Calculated properties

| Formula | Symmetry | System | Functional | Calculated band gap [eV] |
|---|---|---|---|---|
| Ga3LaRh | I4mm | (100) surface plane, 4.3 Å thick layer | r²SCAN+SOC | 0.00 |